DFT results

Na2Ga2GeO6 (C2/m), vanadium at the gallium position by r²SCAN with HSE06 band edges => zero-phonon transition energy for hole capture by the q = 0 defect 2.63 eV, lattice reorganization energy λ (h⁺ capture, initial q = 0) 1.11 eV, mean phonon energy of the q → q + 1 hole-capture transition with q = 0 68 meV, lower-bound estimate of the Huang–Rhys parameter S for hole trapping in charge state 0 16.4, classical hole capture barrier (q = 0) 0.52 eV, emission maximum assuming radiative hole capture by a center of charge 0 1.52 eV
luzonite-type In0.25Ga0.75P (P-43m), (210)-oriented surface, top layer P, then InGa, from the bulk band edges by HSE => electron affinity (EA) 3.13 eV
tetradymite Bi2Te2S, nitrogen at the sulfur position (N_S) by HSE => (-1/0) acceptor level above the valence band 0.00 eV, (-1/0) acceptor level below the conduction band 0.78 eV
MnGa0.25Ir0.75 (P4/mmm), random substitutional alloy by r²SCAN => mean abs. μ_spin in Mn spheres 3.61 μ_B